Relaxed structures from a DFT study of these cases:
- P on Si's site with added H near the interface of Si3N4 on Si(001)
- P on Si's site near the interface of Si3N4 on Si(001)

They can include metastable forms and reference structures, such as a clean host or a free molecule. Learned potentials proposed many of the starting structures, and made any amorphous part.

A periodic cell (H19N72PSi162, charge +2), relaxed in HSE06:
254
Lattice="11.5491 0 0 0 11.5491 0 0.5542 0.4135 28.1478" pbc="T T T"
N 6.881 3.531 0.045
Si 6.561 8.944 0.015
N 11.428 5.008 0.121
N 6.559 10.63 0.119
H 0.08 5.994 0.224
N 4.054 3.943 0.471
N 4.163 0.225 0.573
Si 9.717 0.457 0.783
Si 9.931 4.554 0.971
Si 9.719 8.477 0.951
Si 2.5 3.455 1.137
Si 5.653 3.8 1.213
Si 2.557 11.517 1.226
Si 2.83 7.717 1.334
Si 5.651 11.406 1.4
Si 5.222 7.833 1.544
Si 9.97 2.366 2.201
Si 2.137 5.653 2.333
Si 9.779 6.395 2.361
Si 5.896 5.813 2.509
Si 9.638 10.21 2.472
Si 6.005 1.905 2.568
Si 2.178 9.635 2.568
Si 2.278 1.8 2.698
Si 5.726 9.676 2.924
Si 8.051 2.155 3.718
Si 0.194 6.051 3.679
Si 0.108 9.883 3.746
Si 0.205 2.151 3.766
Si 7.891 6.055 3.766
Si 3.971 5.774 3.88
Si 7.836 9.849 3.942
Si 4.16 1.922 4.043
Si 3.85 9.737 4.21
Si 0.186 4.11 5.089
Si 7.935 4.079 5.101
Si 0.181 7.926 5.112
Si 0.171 0.225 5.166
Si 7.904 0.261 5.223
Si 7.864 7.896 5.237
Si 4.069 3.921 5.278
Si 3.963 7.708 5.308
Si 4.02 0.116 5.489
Si 2.08 4.016 6.517
Si 6.032 4.031 6.547
Si 9.833 4.058 6.497
Si 9.838 7.853 6.536
Si 9.834 0.194 6.595
Si 2.019 7.843 6.593
Si 5.942 7.837 6.591
Si 2.011 0.235 6.66
Si 6.025 0.192 6.68
Si 9.807 2.161 7.909
Si 2.106 5.91 7.904
Si 5.98 5.931 7.946
Si 9.804 5.95 7.917
Si 2.104 9.794 7.926
Si 9.812 9.765 7.938
Si 2.053 2.168 7.976
Si 5.982 2.153 7.97
Si 5.988 9.756 7.953
Si 0.199 5.874 9.241
Si 4.017 2.163 9.285
Si 7.908 2.157 9.309
Si 11.689 2.161 9.32
Si 4.024 5.947 9.275
Si 7.89 5.934 9.313
P 0.211 9.797 9.286
Si 4.034 9.787 9.311
Si 7.892 9.749 9.359
Si 0.48 7.832 10.509
Si 4.027 0.199 10.586
Si 7.874 0.198 10.599
Si 11.724 0.181 10.624
Si 4.003 4.071 10.678
Si 7.87 4.061 10.719
Si 4.015 7.845 10.677
Si 7.771 7.813 10.726
Si 11.724 4.067 10.756
H 10.618 7.804 11.214
Si 2.12 0.2 11.948
Si 5.944 0.227 11.93
Si 9.783 11.664 11.944
Si 5.908 4.083 12.049
Si 2.12 4.077 12.094
Si 9.788 4.072 12.081
Si 5.865 7.828 12.133
Si 2.17 7.857 12.158
Si 9.454 7.797 12.351
Si 5.878 2.127 13.319
Si 9.823 2.057 13.257
Si 2.064 9.882 13.349
Si 5.961 9.879 13.286
Si 2.139 2.102 13.351
Si 9.781 9.821 13.415
Si 2.12 5.917 13.605
Si 5.857 5.9 13.574
Si 9.777 5.854 13.66
Si 7.859 2.011 14.516
Si 11.729 2.022 14.597
Si 4.039 10.027 14.59
Si 7.825 9.742 14.714
Si 11.709 9.776 14.741
Si 4.021 2.19 14.794
Si 7.77 5.827 14.962
Si 11.759 5.929 15.013
Si 4.007 5.922 15.131
Si 7.844 11.735 15.939
Si 4.111 8.219 15.981
Si 11.637 11.733 16.031
Si 4.007 0.284 16.139
Si 7.86 3.713 16.088
Si 11.718 3.784 16.104
Si 7.769 7.862 16.169
Si 11.836 7.981 16.268
Si 3.986 3.797 16.584
H 9.612 9.807 17.101
Si 9.683 0.68 17.295
Si 9.797 3.15 17.293
Si 9.74 8.322 17.321
Si 2.358 8.687 17.411
Si 6.023 11.705 17.403
Si 1.988 11.79 17.411
Si 5.897 8.53 17.475
Si 6.168 3.202 17.662
Si 1.806 3.305 17.746
N 6.079 10.132 18.171
N 2.105 10.25 18.256
N 6.275 1.548 18.463
N 1.625 1.642 18.477
N 2.763 7.43 18.541
N 5.637 7.371 18.73
H 6.376 6.682 18.824
N 9.808 3.994 18.867
N 6.651 4.328 18.939
N 1.337 4.524 18.938
H 11.585 7.191 18.884
H 6.79 10.094 18.909
N 4.016 5.091 19.424
Si 4.168 6.825 19.412
N 11.138 9.888 19.43
Si 9.937 11.152 19.413
Si 1.352 7.331 19.541
Si 9.828 8.719 19.63
Si 8.228 4.065 19.674
Si 11.333 4.244 19.762
Si 1.248 10.151 19.798
Si 0.791 1.367 20.056
N 8.762 10.078 20.128
N 10.681 0.873 20.215
Si 6.422 1.694 20.23
Si 5.37 4.3 20.191
Si 2.473 4.891 20.267
H 10.063 1.642 20.446
N 1.637 8.729 20.543
N 7.831 2.625 20.613
N 5.109 2.705 20.703
N 0.515 2.927 20.657
N 1.746 6.33 20.814
N 1.603 11.536 20.804
H 4.011 10.257 20.882
N 9.302 7.763 20.987
N 8.4 5.05 21.081
H 6.125 8.646 21.078
N 4.154 7.167 21.177
N 10.954 5.063 21.265
N 6 0.569 21.51
Si 2.58 7.721 21.53
H 6.531 5.787 21.598
Si 8.357 9.218 21.608
N 5.785 5.108 21.656
Si 9.602 6.152 21.686
N 6.633 9.232 21.736
N 3.101 4.375 21.809
N 4 10.405 21.89
Si 11.257 3.488 22.046
Si 8.314 3.592 21.994
Si 4.891 1.796 22.163
Si 4.29 5.701 22.211
Si 2.664 11.478 22.234
Si 5.711 10.58 22.298
N 3.177 1.579 22.361
N 9.793 2.769 22.372
H 11.606 8.753 22.494
Si 2.513 3.11 22.836
H 11.027 11.578 22.807
N 11.315 7.955 23.045
N 2.416 8.08 23.114
N 0.831 3.05 23.216
N 8.981 9.542 23.23
N 9.288 6.421 23.415
N 8.012 3.809 23.702
N 5.448 2.031 23.818
Si 9.827 8.084 23.825
N 2.098 10.845 23.801
N 10.895 11.535 23.815
N 8.232 0.946 23.865
Si 9.12 2.413 23.901
N 4.228 5.944 23.915
Si 1.113 7.426 23.937
N 6.065 10.822 24.005
N 1.373 5.787 24.104
Si 9.237 11.083 24.181
H 4.429 7.927 24.256
Si 2.669 9.255 24.311
Si 6.597 0.881 24.445
N 3.089 3.524 24.376
H 0.615 5.273 24.539
Si 8.4 5.326 24.477
N 4.3 8.834 24.693
Si 12 2.751 24.84
Si 2.84 5.198 24.75
Si 0.804 11.547 24.77
N 7.049 6.292 24.892
Si 5.499 5.637 25.018
N 10.292 2.526 25.066
Si 4.473 2.79 25.069
N 1.408 8.442 25.319
Si 5.564 9.772 25.286
N 1.302 1.488 25.534
N 10.104 8.401 25.548
N 5.24 4.136 25.791
N 11.958 4.086 25.91
N 8.813 10.835 25.856
N 9.124 4.893 26.012
N 11.895 10.72 26.142
N 6.583 1.004 26.189
Si 10.316 3.73 26.249
Si 11.665 9.045 26.249
N 3.934 1.723 26.314
N 6.99 8.835 26.285
Si 8.827 9.224 26.347
Si 6.776 7.067 26.443
N 2.824 5.332 26.493
N 4.769 10.569 26.535
N 5.199 6.514 26.567
Si 2.318 1.714 26.936
Si 5.048 0.628 26.997
H 4.029 10.041 26.974
Si 8.006 11.933 27.028
Si 4.451 5.058 27.069
Si 1.431 4.567 27.164
H 10.256 3.256 27.634
Si 8.589 5.087 27.675
N 7.787 6.582 27.702
Si 12.003 11.076 27.816
N 9.031 1.324 27.906
N 2.077 3.176 27.944
N 11.606 9.257 28.02
N 2.039 11.884 27.998
H 7.773 2.977 28.13
H 8.392 7.314 28.062
H 2.997 8.318 28.056
N 8.845 8.996 28.057

A periodic cell (H19N72PSi162, charge +1, net moment 1 μB), relaxed in HSE06:
254
Lattice="11.5491 0 0 0 11.5491 0 0.5542 0.4135 28.1478" pbc="T T T"
N 6.87 3.549 0.035
Si 6.556 8.953 0.018
N 11.419 5.02 0.109
N 6.553 10.64 0.12
H 0.086 6.001 0.231
N 4.044 3.962 0.466
N 4.156 0.231 0.572
Si 9.71 0.467 0.787
Si 9.927 4.567 0.97
Si 9.713 8.486 0.955
Si 2.492 3.474 1.135
Si 5.644 3.822 1.206
Si 2.55 11.531 1.23
Si 2.821 7.735 1.339
Si 5.644 11.42 1.403
Si 5.213 7.848 1.545
Si 9.963 2.384 2.2
Si 2.13 5.673 2.34
Si 9.773 6.407 2.364
Si 5.887 5.83 2.513
Si 9.63 10.221 2.474
Si 5.991 1.935 2.554
Si 2.171 9.653 2.576
Si 2.274 1.821 2.697
Si 5.716 9.688 2.927
Si 8.03 2.194 3.701
Si 0.186 6.071 3.688
Si 0.202 2.179 3.765
Si 7.881 6.079 3.771
Si 0.1 9.903 3.752
Si 3.963 5.799 3.889
Si 7.826 9.869 3.946
Si 4.157 1.963 4.037
Si 3.842 9.757 4.219
Si 0.181 4.132 5.102
Si 7.926 4.103 5.106
Si 0.169 7.946 5.122
Si 0.163 0.255 5.16
Si 7.869 0.306 5.192
Si 7.857 7.916 5.249
Si 4.052 3.952 5.295
Si 3.946 7.729 5.328
Si 4.027 0.156 5.468
Si 9.791 0.257 6.543
Si 9.825 4.094 6.505
Si 2.026 0.281 6.632
Si 6.023 4.046 6.555
Si 2.065 4.065 6.551
Si 5.931 7.848 6.603
Si 1.998 7.865 6.617
Si 9.832 7.877 6.554
Si 6.015 0.203 6.686
Si 9.797 2.19 7.908
Si 9.807 5.97 7.948
Si 2.104 9.851 7.894
Si 9.755 9.854 7.868
Si 2.048 2.193 7.98
Si 5.977 2.163 7.977
Si 5.97 5.939 7.96
Si 2.063 5.952 7.97
Si 5.97 9.763 7.971
P 11.705 10.119 9.061
Si 4.011 2.167 9.294
Si 7.904 2.163 9.318
Si 11.682 2.197 9.322
Si 7.883 5.946 9.319
Si 11.714 5.874 9.332
Si 4.015 5.954 9.292
Si 4.008 9.779 9.329
Si 7.891 9.746 9.362
H 11.705 8.873 10.082
Si 4.024 0.196 10.593
Si 7.879 0.195 10.601
Si 11.708 0.253 10.6
Si 4.001 4.069 10.691
Si 7.878 4.066 10.726
Si 4.012 7.831 10.711
Si 11.716 4.044 10.771
Si 7.878 7.806 10.751
Si 11.74 7.469 11.016
Si 5.947 0.215 11.932
Si 9.79 11.627 11.948
Si 2.107 11.709 11.939
Si 2.119 4.056 12.112
Si 5.914 4.078 12.056
Si 9.79 4.051 12.108
Si 5.92 7.82 12.112
Si 9.747 7.71 12.194
Si 2.179 7.756 12.214
Si 9.817 2.023 13.258
Si 2.139 2.065 13.348
Si 5.882 2.115 13.32
Si 2.066 9.825 13.34
Si 5.977 9.861 13.285
Si 9.802 9.729 13.365
Si 5.881 5.897 13.579
Si 2.169 5.866 13.668
Si 9.777 5.856 13.661
Si 7.86 1.99 14.524
Si 11.728 2.001 14.597
Si 4.045 10.005 14.579
Si 7.862 9.721 14.687
Si 11.707 9.759 14.728
Si 4.022 2.167 14.793
Si 7.791 5.808 14.966
Si 11.764 5.899 15.016
Si 4.046 5.884 15.163
Si 7.852 11.702 15.932
Si 4.12 8.2 15.98
Si 11.643 11.709 16.027
Si 4.016 0.26 16.137
Si 7.863 3.698 16.09
Si 11.721 3.763 16.108
Si 7.775 7.85 16.159
Si 11.841 7.962 16.261
Si 4.002 3.771 16.591
H 9.622 9.792 17.115
Si 9.688 0.661 17.288
Si 9.799 3.128 17.292
Si 9.745 8.304 17.315
Si 2.359 8.672 17.404
Si 6.034 11.682 17.401
Si 1.992 11.775 17.407
Si 5.907 8.516 17.471
Si 6.175 3.177 17.659
Si 1.812 3.288 17.743
N 6.085 10.114 18.18
N 2.109 10.235 18.258
N 6.286 1.525 18.468
N 1.63 1.626 18.482
N 2.769 7.421 18.546
N 5.648 7.358 18.734
H 6.372 6.65 18.8
N 9.81 3.978 18.87
N 6.654 4.312 18.939
N 1.342 4.509 18.94
H 11.588 7.182 18.887
H 6.81 10.076 18.904
N 4.021 5.084 19.427
Si 4.175 6.818 19.409
N 11.14 9.877 19.437
Si 9.939 11.142 19.405
Si 1.357 7.323 19.539
Si 9.829 8.708 19.623
Si 8.231 4.053 19.671
Si 11.336 4.233 19.758
Si 1.251 10.14 19.795
Si 0.791 1.355 20.052
N 8.762 10.069 20.124
N 10.681 0.86 20.219
Si 6.424 1.682 20.228
Si 5.374 4.289 20.186
Si 2.476 4.884 20.262
H 10.063 1.635 20.428
N 1.639 8.72 20.546
N 7.83 2.617 20.619
N 5.11 2.695 20.701
N 0.513 2.914 20.657
N 1.748 6.321 20.815
N 1.603 11.526 20.805
H 4.009 10.241 20.887
N 9.304 7.758 20.989
N 8.401 5.044 21.079
H 6.13 8.65 21.07
N 4.157 7.16 21.179
N 10.954 5.055 21.263
N 6.001 0.564 21.515
Si 2.581 7.712 21.53
H 6.531 5.777 21.592
Si 8.36 9.214 21.603
N 5.788 5.096 21.654
Si 9.603 6.145 21.682
N 6.635 9.228 21.738
N 3.102 4.367 21.807
N 4.001 10.4 21.893
Si 11.255 3.481 22.042
Si 8.311 3.588 21.993
Si 4.89 1.791 22.16
Si 4.292 5.693 22.204
Si 2.662 11.473 22.231
Si 5.711 10.576 22.298
N 3.177 1.574 22.362
N 9.791 2.768 22.376
H 11.604 8.746 22.482
Si 2.511 3.105 22.833
H 11.025 11.579 22.807
N 11.314 7.958 23.047
N 2.416 8.078 23.114
N 0.829 3.047 23.215
N 8.979 9.543 23.229
N 9.289 6.419 23.413
N 8.009 3.809 23.702
N 5.445 2.031 23.817
Si 9.824 8.085 23.823
N 2.096 10.844 23.801
N 10.893 11.536 23.815
N 8.229 0.946 23.865
Si 9.117 2.413 23.902
N 4.227 5.942 23.908
Si 1.111 7.427 23.936
N 6.063 10.822 24.006
N 1.371 5.787 24.097
Si 9.234 11.083 24.18
H 4.429 7.93 24.252
Si 2.667 9.255 24.31
Si 6.594 0.881 24.444
N 3.085 3.523 24.374
H 0.613 5.272 24.531
Si 8.399 5.327 24.474
Si 2.838 5.198 24.742
N 4.298 8.835 24.694
Si 11.996 2.752 24.839
Si 0.804 11.549 24.769
N 7.048 6.294 24.889
Si 5.498 5.639 25.013
N 10.289 2.525 25.069
Si 4.471 2.792 25.067
N 1.404 8.443 25.32
Si 5.56 9.774 25.288
N 1.299 1.491 25.534
N 10.101 8.405 25.548
N 5.235 4.141 25.788
N 11.954 4.09 25.904
N 8.811 10.839 25.856
N 9.123 4.896 26.009
N 11.895 10.723 26.142
N 6.579 1.007 26.188
Si 10.313 3.733 26.248
Si 11.662 9.048 26.25
N 3.931 1.727 26.313
N 6.985 8.841 26.282
Si 8.823 9.229 26.348
Si 6.772 7.074 26.438
N 2.819 5.34 26.484
N 4.763 10.573 26.534
N 5.196 6.521 26.559
Si 2.314 1.721 26.937
Si 5.043 0.631 26.998
H 4.028 10.043 26.979
Si 8.002 11.939 27.028
Si 4.444 5.067 27.062
Si 1.426 4.576 27.158
H 10.255 3.262 27.634
Si 8.588 5.097 27.672
N 7.787 6.592 27.694
Si 11.998 11.084 27.817
N 9.028 1.331 27.903
N 2.073 3.188 27.939
N 11.599 9.264 28.02
N 2.034 11.894 27.999
H 7.755 2.994 28.123
H 8.385 7.326 28.061
H 2.988 8.335 28.06
N 8.839 9.004 28.057

A periodic cell (H19N72PSi162), relaxed in HSE06:
254
Lattice="11.5491 0 0 0 11.5491 0 0.5542 0.4135 28.1478" pbc="T T T"
N 6.869 3.54 0.04
Si 6.556 8.949 0.026
N 11.413 5.013 0.107
N 6.549 10.636 0.119
H 0.095 5.987 0.255
N 4.045 3.95 0.467
N 4.156 0.227 0.572
Si 9.708 0.46 0.796
Si 9.925 4.557 0.976
Si 9.713 8.478 0.96
Si 2.491 3.469 1.142
Si 5.644 3.812 1.216
Si 2.549 11.527 1.234
Si 2.822 7.731 1.345
Si 5.643 11.417 1.408
Si 5.214 7.841 1.554
Si 9.961 2.374 2.213
Si 2.13 5.667 2.346
Si 9.772 6.397 2.368
Si 5.887 5.819 2.518
Si 9.631 10.212 2.479
Si 5.988 1.925 2.575
Si 2.171 9.649 2.581
Si 2.27 1.815 2.703
Si 5.718 9.687 2.931
Si 8.032 2.177 3.724
Si 0.186 6.062 3.695
Si 0.2 2.169 3.779
Si 7.88 6.064 3.775
Si 0.101 9.895 3.761
Si 3.964 5.786 3.894
Si 7.827 9.861 3.953
Si 4.145 1.948 4.058
Si 3.843 9.751 4.223
Si 0.181 4.124 5.114
Si 7.934 4.094 5.121
Si 0.168 7.936 5.129
Si 0.163 0.244 5.177
Si 7.884 0.285 5.222
Si 7.855 7.903 5.246
Si 4.042 3.944 5.309
Si 3.947 7.719 5.324
Si 4.009 0.137 5.495
Si 9.831 4.092 6.527
Si 9.809 0.227 6.583
Si 6.021 4.039 6.558
Si 2.058 4.066 6.573
Si 2.007 7.85 6.614
Si 5.931 7.841 6.602
Si 9.821 7.859 6.551
Si 2.008 0.249 6.673
Si 6.012 0.192 6.693
Si 9.812 2.182 7.92
Si 2.055 9.806 7.933
Si 9.801 9.805 7.902
Si 2.036 2.185 7.99
Si 5.977 2.156 7.981
Si 5.968 5.932 7.961
Si 2.024 5.956 7.991
Si 9.842 5.974 7.967
Si 5.968 9.755 7.976
P 11.701 9.809 9.226
Si 4.008 2.161 9.294
Si 7.908 2.158 9.318
Si 7.891 5.949 9.308
Si 4.005 5.957 9.281
Si 3.999 9.768 9.322
Si 11.685 2.186 9.352
Si 11.712 6.104 9.414
Si 7.896 9.735 9.353
Si 4.02 0.188 10.591
Si 7.885 0.187 10.6
Si 11.708 11.702 10.588
Si 3.997 4.073 10.684
Si 7.883 4.07 10.719
Si 11.715 4.134 10.735
Si 4.022 7.827 10.711
Si 7.868 7.803 10.75
Si 11.731 8.095 10.938
H 11.739 9.494 11.724
Si 5.948 0.211 11.925
Si 9.795 11.62 11.948
Si 2.102 11.702 11.938
Si 5.915 4.082 12.045
Si 2.105 4.062 12.095
Si 9.803 4.056 12.09
Si 5.92 7.829 12.107
Si 9.746 7.736 12.156
Si 2.179 7.774 12.177
Si 9.821 2.027 13.239
Si 2.135 2.07 13.327
Si 5.885 2.118 13.31
Si 2.086 9.821 13.329
Si 5.977 9.865 13.292
Si 9.781 9.726 13.362
Si 2.163 5.881 13.627
Si 5.883 5.905 13.567
Si 9.788 5.874 13.617
Si 7.865 2 14.514
Si 11.729 2.004 14.586
Si 4.046 10.019 14.583
Si 7.86 9.733 14.694
Si 11.709 9.757 14.7
Si 4.019 2.172 14.778
Si 7.805 5.825 14.941
Si 11.766 5.909 14.99
Si 4.037 5.899 15.135
Si 7.847 11.715 15.93
Si 4.124 8.208 15.975
Si 11.646 11.704 16.011
Si 4.019 0.273 16.135
Si 7.868 3.713 16.077
Si 11.721 3.772 16.093
Si 7.771 7.856 16.156
Si 11.842 7.969 16.245
Si 4.001 3.781 16.57
H 9.62 9.796 17.123
Si 9.692 0.666 17.276
Si 9.802 3.134 17.281
Si 9.747 8.305 17.305
Si 2.359 8.673 17.394
Si 6.031 11.695 17.395
Si 1.992 11.778 17.396
Si 5.906 8.521 17.468
Si 6.175 3.191 17.648
Si 1.811 3.293 17.73
N 6.084 10.124 18.175
N 2.112 10.238 18.255
N 6.283 1.538 18.467
N 1.627 1.629 18.476
N 2.771 7.427 18.547
N 5.651 7.373 18.747
H 6.377 6.667 18.812
N 9.812 3.981 18.868
N 6.655 4.319 18.938
N 1.343 4.511 18.938
H 11.588 7.186 18.887
H 6.818 10.087 18.89
N 4.023 5.092 19.431
Si 4.176 6.826 19.409
N 11.142 9.879 19.436
Si 9.942 11.144 19.392
Si 1.358 7.329 19.535
Si 9.833 8.707 19.613
Si 8.233 4.057 19.666
Si 11.337 4.234 19.753
Si 1.254 10.142 19.787
Si 0.791 1.357 20.043
N 8.766 10.069 20.118
N 10.682 0.858 20.218
Si 6.422 1.69 20.221
Si 5.377 4.296 20.183
Si 2.476 4.888 20.258
H 10.063 1.636 20.412
N 1.638 8.724 20.548
N 7.831 2.62 20.617
N 5.112 2.703 20.704
N 0.511 2.915 20.654
N 1.746 6.325 20.813
N 1.605 11.529 20.802
H 4.007 10.238 20.887
N 9.309 7.76 20.988
H 6.144 8.675 21.038
N 8.402 5.046 21.077
N 4.155 7.163 21.183
N 10.955 5.056 21.262
N 6.001 0.568 21.512
Si 2.579 7.713 21.529
H 6.527 5.787 21.594
Si 8.365 9.218 21.596
N 5.788 5.101 21.656
Si 9.604 6.147 21.68
N 6.639 9.232 21.732
N 3.098 4.371 21.807
N 4.002 10.402 21.893
Si 11.255 3.48 22.038
Si 8.312 3.59 21.989
Si 4.892 1.795 22.159
Si 4.29 5.696 22.203
Si 2.662 11.475 22.226
Si 5.714 10.579 22.293
N 3.178 1.575 22.361
N 9.791 2.769 22.375
H 11.603 8.735 22.471
Si 2.511 3.107 22.83
H 11.024 11.579 22.806
N 11.314 7.956 23.049
N 2.415 8.078 23.114
N 0.829 3.047 23.213
N 8.979 9.542 23.227
N 9.287 6.419 23.413
N 8.008 3.808 23.7
N 5.445 2.029 23.818
Si 9.823 8.084 23.822
N 2.096 10.844 23.799
N 10.893 11.534 23.814
N 8.23 0.946 23.866
Si 9.117 2.413 23.899
N 4.226 5.941 23.91
Si 1.112 7.427 23.937
N 6.064 10.82 24.004
N 1.37 5.788 24.102
H 4.429 7.931 24.247
Si 9.233 11.081 24.18
Si 2.666 9.255 24.308
Si 6.594 0.879 24.445
N 3.085 3.522 24.373
H 0.613 5.272 24.538
Si 8.398 5.325 24.474
Si 2.838 5.196 24.745
N 4.298 8.832 24.693
Si 11.996 2.751 24.837
Si 0.803 11.547 24.77
N 7.046 6.29 24.89
Si 5.496 5.636 25.015
N 10.289 2.524 25.066
Si 4.469 2.789 25.068
N 1.404 8.444 25.32
Si 5.561 9.771 25.286
N 1.3 1.489 25.532
N 10.099 8.403 25.546
N 5.234 4.137 25.788
N 11.954 4.086 25.905
N 8.808 10.835 25.855
N 9.12 4.89 26.01
N 11.893 10.723 26.143
N 6.579 1.004 26.188
Si 10.313 3.729 26.249
N 3.93 1.723 26.312
N 6.984 8.836 26.281
Si 11.661 9.048 26.251
Si 8.821 9.225 26.349
Si 6.771 7.07 26.441
N 2.82 5.335 26.487
N 4.761 10.573 26.529
N 5.196 6.515 26.561
Si 2.314 1.717 26.939
Si 5.043 0.628 27
H 4.034 10.038 26.981
Si 8.001 11.935 27.031
Si 4.445 5.06 27.067
Si 1.426 4.57 27.162
H 10.255 3.251 27.632
Si 8.587 5.088 27.677
N 7.789 6.586 27.692
Si 11.996 11.081 27.82
N 9.03 1.324 27.903
N 2.074 3.182 27.939
N 11.596 9.26 28.018
N 2.034 11.888 27.998
H 7.758 2.986 28.132
H 8.384 7.319 28.065
H 2.994 8.33 28.064
N 8.838 9 28.058
